- Cs5F4Cl (No. 12): AM05 computed Eg^dir 5.194 eV